{"compound": "TiNbRu3Ga", "space_group": "Amm2", "system": "-1.5% uniaxial strain along [001]", "method": "PET-OMat-S (machine-learned potential)", "lowest optical phonon at the zone centre (negative if imaginary) [cm⁻¹]": 124.1}